Simulation summary

| compound | space group | theory | remark | ΔHf [eV/atom] |
|---|---|---|---|---|
| ordered Hf₀.₂Zr₀.₂Ti₀.₆N | No. 160 | HSE06 | - | -1.8 |
| nickel bismuth oxide (NiBiO₄) | No. 109 | HSE06 | doubtful: it includes the strain energy of another functional's geometry | -0.8 |
| Ba2In3Bi2 | C2/m | PBEsol | - | -0.5 |
| ordered ZrBr₁.₅Cl₀.₅I₂ | No. 1 | PET-OMat-S+D3(BJ) (machine-learned potential) | - | -1.5 |
| ordered Hf₀.₇₅Zr₀.₂₅CoZn | No. 8 | PET-OMat-S (machine-learned potential) | - | -0.4 |
| cadmium gallium aluminum oxide (CdGa₅Al₅O₁₆) | No. 8 | BEEF-vdW | doubtful: it includes the strain energy of another functional's geometry | -2.3 |
| ordered ZnSi₀.₂₅Ge₀.₇₅O₃ | No. 2 | LDA | doubtful: it includes the strain energy of another functional's geometry | -2.0 |
| Zr3Ni4Bi2Sb2 | I-42m | SevenNet-0 (machine-learned potential) | - | -0.5 |